{"compound": "orthorhombic Zr3Ti3Te4", "space_group": "Amm2", "system": "+2% [100] uniaxial strain", "method": "DFT-LDA", "energy difference ΔE with respect to the unstrained lattice [meV per atom]": 4.684, "applied uniaxial stress (σ > 0 for tension) [GPa]": 3.259}